formula & symmetry & theory & remark & static εr \\
\hline
HfTeH2 & R3m & DFT (PBEsol) & doubtful & 35.1 \\